Calculated properties

compound, system, theory, remark, result
interstitial H near the interface of GeO2 on Ge(001), "7.7 Å into the Ge from interface 2, bonded to 2 Ge at charge +1, bonded to 1 Ge at charge -1", DFT (r2SCAN), one site in one model; a metastable level in HSE06; its depth differs with its charge; the same calculation in HSE06 missed its lab check, (0/-1) charge transition level above the Ge VBM 0.11 eV
Ge vacancy near the SiO2/Ge(001) interface, "Ge side of interface 1, 4.9 Å in, site bound to 4 Ge", DFT (r2SCAN), one site in one model; not converged with the cell's size; the same calculation in HSE06 missed its lab check, (-1/-2) charge transition level above the Ge VBM 0.08 eV